DFT (PBE) run on Sr2TiSnO6 (I4/m) finished: mean high-frequency relative permittivity = 4.998, long-wavelength index of refraction (isotropic average) = 2.236, birefringence Δn (n_e − n_o) = 0.018
r2SCAN+D3(BJ) run on NbSnS4 (P3m1) finished: electronic density of states near the Fermi level (within about 0.4 eV) = 0.317 states/eV per atom
rVV10 run on CdCl2 (R-3m), sheet, 1 layer finished: formation energy = -1.21 eV/atom
DFT (PBEsol) run on elemental selenium (P3_121), neutral point defect V_{Se}, supercell of 27 atoms finished: mean outward relaxation of the nearest neighbours around the defect = -0.148 Å, displacement d_max of the most displaced host atom = 0.206 Å
HSE06@PBE run on frankdicksonite (barium difluoride), (111) face, slab thickness = 14.4 Å finished: ionization potential (IP) = 9.00 eV
HSE06@PBE run on (100) monoclinic GaAlO3 surface (C2/m), slab thickness = 11.5 Å finished: ionization potential (IP) = 8.08 eV
RPBE run on B2 TiCo (Pm-3m) (remark: doubtful) finished: mean atomic volume = 13.4 Å³/atom
MACE-MPA-0 (machine-learned potential) run on (100) CsAg3S2 surface (C2/m), slab thickness = 14.6 Å finished: surface energy per unit area = 0.37 J m-2
DFT (PBEsol) run on HfSiC2 (P3m1), point defect Nb_{Hf} (site 3 of 3), 1 out of 12 finished: calculated largest energy gap near the Fermi level = 0.507 eV, calculated E_LUMO − E_HOMO = 0.000 eV
DFT (PBEsol) run on SnPb3Se4 (Pm-3m) finished: formation energy = -0.51 eV/atom
DFT (PBE) run on (101) dinickel boride surface (I4/mcm), slab thickness = 8.0 Å finished: E_vac − E_F = 4.85 eV
SevenNet-l3i5+D3(BJ) (machine-learned potential) run on (110) cubic aluminium nitride surface (F-43m), slab thickness = 9.3 Å finished: surface energy per unit area = 2.72 J m-2